Compound, Symmetry, System, Functional, Remark, Defect formation energy [eV]
Nb4Ru5Ir, "P-1, triclinic", "neutral vacancy on the Nb sublattice (V_Nb) (12-fold site), 30-atom cell, μ_i = μ_i(pure element)", BEEF-vdW, doubtful: it includes the strain energy of another functional's geometry, 2.72